1. bare W(110), tetrakis(tert-butoxo)hafnium adsorbed on a full inhibitor layer of acetylacetone (enol) (bound by Hacac → C5H7O2* + ½ H2; 2.7 per nm²), less one molecule per cell,, 1.48 nm² cell: r2SCAN+rVV10 (remark: not checked against measurements) non-dissociative adsorption energy (negative if bound) -1.08 eV
2. ordered Hf0.5Zr0.5O2 [Pc], Ga_Hf, polar orthorhombic phase, Hf and Zr in alternate (001) planes, charge +1, spin 1, about C1 symmetry, nucleus: Ga with 5 O at 1.90 to 2.04 Å, part of the defect, 2.01 Å from the atom with the most spin: r2SCAN on HSE06 geometries (remark: a lower, rearranged state exists; the isotropic part lacks core polarization; in a test radical the isotropic part was over 25% off the all-electron value) isotropic hf interaction constant a of ⁶⁹Ga -48.9 MHz, anisotropic part (A∥ − a_iso)/2 of the ⁶⁹Ga hyperfine interaction -0.74 MHz
3. F-covered amorphous HfO2 (6.7 F atoms/nm²), etch step *HfF5 + *O + HF(g) + H2O(g) → *HfF5-F + *O-H + H2O(g) (HF splitting its H-F bond over HfF5 and O, with H2O as the proton's relay), at a site where one Hf atom starts bonded to F at 1.89, F at 2.06, F at 2.09, F at 2.15, F at 2.16, O at 1.96 Å, 1.19 nm² cell: r2SCAN+rVV10 (remark: one patch of a glass that a learned potential made; one site of one small amorphous model; the saddle may be that of another motion; the surface is metastable, as it has a lower form) hafnium-fluorine distance in the transition-state geometry, for the bond that forms 2.28 Å, O-H distance at the transition state (a bond that the reaction forms, shorter of two) 1.49 Å, O-H distance at the transition state (a bond that the reaction forms, longer of two) 2.45 Å, interatomic F-H distance in the activated complex (bond cleaved by the reaction) 0.99 Å, interatomic O-H distance in the activated complex (bond cleaved by the reaction) 0.97 Å, lower-bound estimate of the imaginary harmonic frequency at the transition state 101 cm⁻¹
4. wurtzite GaN doped with 25% Sc on the cation sites, stress-free, one quasi-random Ga36Sc12N48 cell, uniform polarization reversal through the layered hexagonal structure: LDA c-axis spontaneous polarization, half the polarization change on switching 123.7 μC/cm2
5. SeZn [F-43m], Co_Zn at the (111) CTB, a rotation twin, charge 0: PBEsol on r2SCAN geometries (remark: not checked against measurements) E_seg at the site nearest the fault plane, negative for binding 0.025 eV, minimum segregation energy among sites near the fault, negative if attractive 0.001 eV
6. methylated amorphous SiO2 with 2.8 Si-CH3/nm² and 1.4 OH/nm² (model of SiOCH), reaction O-H* + Ru(EtCp)2 → O-Ru(EtCp)* + EtCpH (Ru(EtCp)2 = bis(ethylcyclopentadienyl)ruthenium) at a full inhibitor layer of butyltrihydroxysilane (bound by Si(nBu)(OH)3 → SiC4H11O3* + H*; 2.8 per nm²), 1.45 nm² cell: r2SCAN+rVV10 (remark: not checked against measurements; one patch of a glass that a learned potential made; the slab may have a lower form) reaction energy before product desorption, relative to the separated reactants 1.62 eV, overall reaction energy, separated reactants to separated products 2.74 eV
7. reaction Ru(cod)(CO)3(g) + 8 NH3(g) → Ru(s) + 8 HCN(g) + 3 CO(g) + 14 H2(g), cod: 1,5-cyclooctadiene: RPBE//rev-vdW-DF2 (remark: this method missed its lab check, putting depositions too far uphill) electronic contribution to the reaction energy 18.32 eV, free energy change of the reaction at 200 °C, 1 bar of each gas 4.36 eV, free energy change of the reaction at 300 °C, 1 bar of each gas 2.17 eV, free energy change of the reaction at 400 °C, 1 bar of each gas -0.06 eV
8. process e⁻ + Ag(C2H4) → Ag⁻ + C2H4 (DEA, gas phase): B2GP-PLYP-D3(BJ)//ωB97X-D3(BJ) (remark: not checked against measurements) thermodynamic threshold (T = 0 K) -1.03 eV